Calculated properties

LAK run on K2Te3 (Pnma) finished: band gap calculated with the LAK functional = 1.00 eV